Computed values

monoclinic BaHgPb (space group #12), biaxially strained by +3% in the (001) plane; r2SCAN; mean atomic volume: 34.9 Å³/atom